{"formula": "the gas-phase reaction cyclo[C(CH3)CH2CH2CH2CH2CH] → cyclo[C(CH3)CHCH2CH2CH2CH] + H", "xc": "rev-vdW-DF2//PBE0-D3(BJ)", "remark": "not checked against measurements", "molar reaction enthalpy at 298 K [kJ/mol]": 346.0}
{"formula": "Hf(NEtMe)4 adsorbed on amorphous SiO2 with 4.1 Si-CH3 per nm²", "case": "coverage 0.69 per nm², intact", "xc": "rev-vdW-DF2//r2SCAN+rVV10", "remark": "not checked against measurements; one small patch, and a learned potential made the glass", "binding energy to the surface (negative if bound) [eV]": -0.83}
{"formula": "Ru(0001), with a quarter layer of O in hcp hollows (2×2)", "case": "Cl atom (bonded to Si) of intact adsorbed SiMe2Cl2, coverage 0.99 per nm²", "xc": "RPBE ΔSCF on r2SCAN+rVV10 geometries", "remark": "not checked against measurements; at best metastable, as a reacted form is lower; the hole is probably overscreened in this small cell; a charge-transfer final state, so the main line may lie higher", "core-level Cl 2p3/2 binding-energy shift (relative to Cl bonded to Si in gaseous SiMe2Cl2, after adding the adsorbate-free surface's work function) [eV]": -0.52}
{"formula": "c-boron nitride", "case": "oxygen in an interstitial position", "xc": "HSE", "remark": "a lower state may be missing; this method missed its lab check on levels", "spectral width of the emission at T = 300 K (e⁻ capture, initial q = +1) [eV]": 0.72}
{"formula": "amorphous Si28B24N54C8H10 cell representing SiBCN with 8 at.% H", "case": "reaction Si-N + H2 → Si-H + H-N of one molecule with one Si-N bond, at one 1.75 Å bond picked as typical, with the attacked Si bonded to 4 N, and the leaving N to 1 B and 2 Si at angles of 109° and 129° to the bond, in the product", "xc": "r2SCAN+rVV10", "remark": "the glass is a bond-switching model; other bonds change too; the attacked bond doesn't fully break", "internuclear distance r between the attacked silicon and the leaving nitrogen [angstrom]": 1.93, "distance from the molecule-derived attacking H to the attacked Si site [angstrom]": 1.62, "attacking hydrogen–transferred hydrogen separation [angstrom]": 3.01, "N(leaving)–H(transferred) distance [angstrom]": 1.04}
{"formula": "reaction Ti(N(CH3)2)N* + H* → TiN* + HN(CH3)2* on N/Ti-terminated TiN(100)", "xc": "rev-vdW-DF2", "remark": "this method missed its lab check; the saddle is only one stage's, and another may be higher; DFT didn't follow the whole path", "activation barrier with respect to the separately adsorbed reactants [eV]": 1.07}
{"formula": "cubic aluminum", "sg": "Fm-3m", "case": "Al vacancy at the (111) coherent twin boundary", "xc": "r2SCAN (VASP)", "remark": "not checked against measurements", "E_seg at the site nearest the fault plane, negative for binding [eV]": 0.038, "E_seg at the most stable site near the fault, negative for binding [eV]": -0.050}
{"formula": "gas-phase reaction Ir(acac)3 → Ir(acac)2(CH3) + CH3C(O)CHCO", "case": "acac: acetylacetonate", "xc": "PBE0-D3(BJ)", "remark": "a bond opens before this saddle, over an unknown barrier", "modulus of the imaginary harmonic frequency of the transition structure [cm⁻¹]": 350, "TS bond distance of the cleaving C–C bond [angstrom]": 1.753, "breaking Ir-O bond distance at the TS [angstrom]": 2.175, "dTS(Ir-C), forming bond [angstrom]": 2.249}
{"formula": "molybdenum atom replacing aluminum at the Σ3 [1-10](111) symmetric tilt grain boundary in NiAl of CsCl type", "case": "0.57 nm² per solute atom", "xc": "r²SCAN", "remark": "not checked against measurements", "minimum segregation energy over all sites, relative to a substitutional site in bulk NiAl (negative if bound) [eV]": -0.80}
{"formula": "gaseous Cr(CO)6⁻", "case": "doublet, anion of: hexacarbonylchromium", "xc": "ωB97X-D3(BJ)", "shortest distance from the central chromium atom to a ligand carbon atom [angstrom]": 1.831, "longest Cr(center)–C(ligand) distance [angstrom]": 2.260, "smallest angle between two Cr–C bonds at the same Cr atom [°]": 83, "maximum bond angle θ(C-Cr-C) [°]": 176}
{"formula": "the reaction SiHCl* → SiCl* + H* on Si-terminated NbSi2(10-12)", "xc": "harmonic transition-state theory on RPBE//rev-vdW-DF2", "log10(kf/s⁻¹) at 200 °C": 11.9, "log10(kf/s⁻¹) at 300 °C": 12.1, "log10(kf/s⁻¹) at 400 °C": 12.3, "log10 of the reverse reaction rate per site in s⁻¹ at unit coverages and 300 °C": 9.4}
{"formula": "gallium nitride", "case": "sodium atom occupying a gallium lattice site, spin-polarized, total moment 1 μB at charge state -1 and 0 μB at charge state -2", "xc": "HISS", "remark": "such values missed their lab check", "spectral width of the emission at T = 0 K (e⁻ capture, initial q = -1) [eV]": 0.45, "PL band width W(0 K) for hole capture by the -2 state [eV]": 0.42}
{"formula": "organosilicate glass (SiCOH) with one methyl group to each Si (modelled as Si22C22O33H66)", "case": "reaction Si-O + NH3 → Si-NH2 + H-O of one molecule with one Si-O bond, at one 1.63 Å bond picked for a low transition state, with the attacked Si bonded to 3 O and 1 C, and the leaving O to 2 Si at an angle of 140° to the bond", "xc": "transition-state theory on r2SCAN+rVV10", "remark": "not checked against measurements; the glass is a bond-switching model; other bonds change too; rough, as the saddle's unstable mode wasn't resolved; no tunnelling or back reaction", "log₁₀(k0/s⁻¹) at 25 °C, with the zero-point term absorbed into the prefactor k0": 12.7, "log10 of the rate constant in s⁻¹ from the pre-reaction complex at 400 °C": 5.6, "log10 per-bond rate (s⁻¹, equilibrated with 1 bar of gas, 400 °C)": -3.6, "log₁₀(k0/s⁻¹) at 400 °C, with the zero-point term absorbed into the prefactor k0": 12.5, "log10 of the rate constant in s⁻¹ from the pre-reaction complex at 900 °C": 8.4, "log10 per-bond rate (s⁻¹, equilibrated with 1 bar of gas, 900 °C)": 0.0}
{"formula": "gaseous CoMe(CO)3⁻", "case": "doublet, anion of: tricarbonyl(methyl)cobalt", "xc": "ωB97X-D3(BJ)", "shortest distance from the central cobalt atom to a ligand carbon atom [angstrom]": 1.785, "longest Co(center)–C(ligand) distance [angstrom]": 2.047, "smallest angle between two Co–C bonds at the same Co atom [°]": 100, "maximum bond angle θ(C-Co-C) [°]": 124}
{"formula": "decomposition of chemisorbed or physisorbed CH3CCHCCH3 to surface-bound CH3CCHCCH2 and H on Al/Ir-terminated IrAl(110)", "xc": "harmonic transition-state theory on optB88-vdW//rev-vdW-DF2", "remark": "the same calculation in rev-vdW-DF2 missed its lab check on barriers", "log10(kf/s⁻¹) at 200 °C": 1.0, "log10(kf/s⁻¹) at 300 °C": 3.0, "log10(kf/s⁻¹) at 400 °C": 4.4, "log10 of the reverse reaction rate per site in s⁻¹ at unit coverages and 300 °C": 6.0}
{"formula": "C substituting for one Ir atom 2.2 Å beneath the stepped Ir(211) surface", "case": "C displaced from the lattice site after relaxation", "xc": "rev-vdW-DF2", "remark": "this method missed its lab check on pure metals", "ΔEf(C_Ir) vs. CH4(g) − 2 H2(g) and solid Ir [eV]": 2.10, "ΔE_seg (this site minus the equivalent site at 4.6 Å depth) [eV]": -2.20}
{"formula": "*CH3C(O)CHC(CH2)O → *CH3C(O)CHCCH2 + *O over Mo(321)", "xc": "harmonic transition-state theory on optB88-vdW//rev-vdW-DF2", "remark": "the same calculation in rev-vdW-DF2 missed its lab check on barriers", "log10(kf/s⁻¹) at 200 °C": 7.6, "log10(kf/s⁻¹) at 300 °C": 8.6, "log10(kf/s⁻¹) at 400 °C": 9.4, "log10 of the reverse reaction rate per site in s⁻¹ at unit coverages and 300 °C": -3.0}
{"formula": "elementary step Sc(C2H4)Cl2* → ScCl2* + C2H4* on the (111) surface of Al3Sc", "xc": "non-spin-polarized r2SCAN+rVV10//rev-vdW-DF2", "remark": "the same calculation in rev-vdW-DF2 missed its lab check; these minima needn't be the lowest", "activation barrier of the forward step, referenced to the local minimum just before the saddle point [eV]": 0.411, "reverse barrier from the local minimum just after the transition state [eV]": 0.028}
{"formula": "(001) orthorhombic Rh2Si surface", "sg": "Pnma", "case": "outer planes as cut: Rh/Rh/Si/Rh at depths of 0.0/0.8/1.5/1.7 Å, axes: 5.5 × 3.9 × 7.4 Å", "xc": "optB88-vdW//rev-vdW-DF2", "remark": "not checked against measurements", "E_surf (at mid-range chemical potentials) [J m-2]": 2.78}
{"formula": "NH2/OH/NH-terminated amorphous Si2N2O (1.7, 3.4 and 3.4 groups/nm², respectively)", "case": "MoCl5 adsorbed on a full inhibitor layer of (dimethylamino)trimethylsilane (bound by SiMe3(NMe2) + H* → SiC3H9* + C2H7N; 2.5 per nm²), lateral cell area: 1.18 nm²", "xc": "r2SCAN+rVV10", "remark": "one patch of a glass that a learned potential made; the slab has a lower form", "closest Cl···H contact, Cl of the molecule to H of the surface [angstrom]": 2.77, "precursor Mo height above the top non-hydrogen atom of the undisturbed layer [angstrom]": 2.2, "net charge of the adsorbed molecule by Bader charge analysis [e]": -0.21}
{"formula": "amorphous In-Ga-Zn oxide (In:Ga:Zn = 1:2:1)", "case": "Ga atom (bonded to 5 O; 2.97 Å from the defect) at interstitial H (charge +1; as a hydroxyl; nearest metals Ga at 2.5 Å, In at 2.7 Å, Zn at 2.7 Å, In at 2.9 Å and Ga at 2.9 Å)", "xc": "LAK on r2SCAN geometries", "remark": "such values missed their lab check; a learned potential made the glass", "⁷¹Ga QCC (C_Q) [MHz]": -30.1}
{"formula": "bare copper(110)", "case": "reaction BuSH → SBu* + H* (by S-H scission; BuSH = butanethiol), lateral cell area: 1.08 nm²", "xc": "optB88-vdW//r2SCAN+rVV10", "remark": "r2SCAN+rVV10 missed its lab check on barriers", "activation barrier relative to the adsorbed state [eV]": 0.33, "TS energy relative to separated reactants [eV]": -0.77}
{"formula": "wurtzite Al0.67Sc0.33N with Ga on 50% of the cation sites", "case": "stress-free, one quasi-random Ga24Sc16Al8N48 cell, single domain", "xc": "r2SCAN+rVV10", "remark": "not checked against measurements", "e33 piezoelectric coefficient [C m⁻²]": 1.89, "e31 piezoelectric coefficient [C m⁻²]": -0.60, "e15 piezoelectric coefficient [C m⁻²]": -0.26, "e31,f piezoelectric coefficient of a substrate-clamped film [C m⁻²]": -1.64}
{"formula": "tetragonal titanium aluminide", "sg": "P4/mmm", "case": "(111) SISF, displacement 1/6[11-2], 3% out-of-plane tensile strain, constant-stress work term included", "xc": "r²SCAN", "remark": "this method missed its lab check; a lower, probably false magnetic state was set aside", "fault energy per unit area [mJ/m²]": 207}
{"formula": "the reaction SiClCH3* → CH3* + SiCl* on Ru/Si-terminated CsCl-type RuSi(110)", "xc": "optB88-vdW//rev-vdW-DF2", "remark": "the same calculation in rev-vdW-DF2 missed its lab check", "activation energy from the adsorbed reactant [eV]": 1.18}
{"formula": "pristine Cu2O(111)", "xc": "r2SCAN ΔSCF on r2SCAN+rVV10 geometries", "remark": "its lab check passed, but had no case like this; another termination may be more stable; the surface is metastable, as it has a lower form", "BE(O 1s) relative to E_vac for interior atoms ~4 Å beneath the surface (single-line experimental calibration) [eV]": 535.73}
{"formula": "diamond cubic Si", "sg": "Fd-3m", "case": "Sn on Si's site next to a vacancy of Si, charge -1, spin 1/2, about C2h symmetry, nucleus: Si with 3 Si at 2.34 to 2.40 Å and 1 Sn at 2.84 Å, with the most spin, mean of 4 alike", "xc": "HSE", "remark": "sensitive to the k-mesh; the isotropic part lacks core polarization", "²⁹Si Fermi contact term [MHz]": -149, "anisotropic HF interaction constant b for ²⁹Si (defined by A∥ = a + 2b) [MHz]": -19.6}
{"formula": "Hf0.5Zr0.5O2:La (Pca2₁, 6.25% cation-site substitution, 1.56% of O sites vacant for charge balance)", "case": "ε_biax = -3%, (001) film, one Hf15Zr15La2O63 SQS, monodomain, axes: 1 long, 3 along P (P = 0 in fluorite)", "xc": "r2SCAN+rVV10", "remark": "not checked against measurements", "C44 [GPa]": 91, "C55 [GPa]": 96, "C66 [GPa]": 137}
{"formula": "one Ru atom on free-standing monolayer 1T-PtS2 with two S vacancies, one in each face and as close as they can be", "xc": "HSE06+rVV10 on r2SCAN+rVV10 geometries", "remark": "the same calculation in r2SCAN+rVV10 missed its lab check; the empty opening is metastable", "ETS − E_free atom for penetration through the sheet [eV]": -3.47, "energy at the top of the pass-through path measured from the adatom state on the pristine monolayer [eV]": -0.81}
{"formula": "hexagonal titanium diboride", "sg": "P6/mmm", "case": "tungsten diffusing by the vacancy mechanism, Ti-site substitutional–vacancy pair, vacancy also on the Ti site", "xc": "HSE06 on r2SCAN geometries", "remark": "not checked against measurements; a hybrid on so coarse a k-mesh is unreliable in a metal; activation energies built on it missed their lab check", "migration energy in the (001) plane [eV]": 7.96, "highest saddle-point energy for solute jumps, relative to the most stable solute–vacancy pair [eV]": 7.96}
{"formula": "neutral loss of NH2 on electron ionization of gaseous CrO2(NH2)2 (products: CrO2(NH2)⁺ + NH2 + 2 e⁻)", "xc": "ωB97M-V//ωB97X-D3(BJ)", "remark": "not checked against measurements; a structure keeps a stray imaginary mode", "thermodynamic energy threshold E_thr at 0 K [eV]": 12.25}
{"formula": "2-dimethylaminoethanol adsorbed on hydroxylated α-Al2O3(0001), with 15.3 bridging OH per nm²", "case": "coverage 0.73 per nm², intact", "xc": "ωB97M-V//r2SCAN+rVV10", "remark": "not checked against measurements", "binding energy to the surface (negative if bound) [eV]": -1.03}